First-principles data

Task: estimate the r2SCAN+rVV10 result for KLiTe (P63/mmc).
Answer: lowest optical vibration 56 cm⁻¹, highest vibration at Γ, with the longitudinal shift 374 cm⁻¹ and frequency of K in step with its own copies 112.4 cm⁻¹

Task: estimate the Boltzmann equation in r2SCAN result for ZnNaP (P4/nmm).
Answer: mean lattice thermal conductivity in r2SCAN at 300 K 3.15 W/(m K), ratio of the best direction's lattice thermal conductivity to the worst's at 300 K by the Boltzmann equation in r2SCAN 1.60, lattice thermal conductivity in its worst direction at 300 K by the Boltzmann equation in r2SCAN 2.25 W/(m K) and mean width of the phonons, as a share of their frequency, at 300 K by the Boltzmann equation in r2SCAN 3.2 %

Task: estimate the r2SCAN+rVV10 result for GaKGe (P6₃/mmc).
Answer: energy of formation -0.3 eV per atom

Task: estimate the r2SCAN meta-GGA result for YPtSi (Pnma).
Answer: volume 19 Å³ per atom